At the rVV10 level, a two-dimensional structure of trigonal Hf₂SnS₆ [P3̄1m] (3 layers) shows an ionization potential of 6.62 eV.